Formula, Symmetry, Case, Functional, Calculated Eg [eV]
RbScO2, -, "(110) film, about 10 Å thick (on the ordered crystal's own axes), with Na for the outermost Rb", r2SCAN, 3.40
GaPdU, P-62m, -, LDA, 0.00
Au4Si(001) surface, C2221, film thickness 11.7 Å, r2SCAN, 0.00
GeHf4Sn(101) surface, P4/mcc, film thickness 8.4 Å, LDA, 0.00